First-principles data

Calculations on Au3Cu in Pm-3m, cubic (+3.6% shear deformation between [110] and [001]) with HSE (remark: without LO-TO splitting) yield a top zone-centre optical mode of 161 cm-1.
With PET-OMat-S (machine-learned potential), we obtain for chalcopyrite CdGeP2 (+1% isotropic strain within the (001) plane) (remark: without LO-TO splitting) a top zone-centre optical mode of 361 cm-1.